| Compound | Case | Theory | Remark | Mean adsorption energy per H atom (H taken from gaseous ½ H2, negative if exothermic) [eV] |
|---|---|---|---|---|
| layer of atomic H on the Mo(110) surface | 10.7 at./nm² of H | r²SCAN+rVV10 on rescaled rev-vdW-DF2 geometries | the same calculation in rev-vdW-DF2 missed its lab check on pure metals | -0.80 |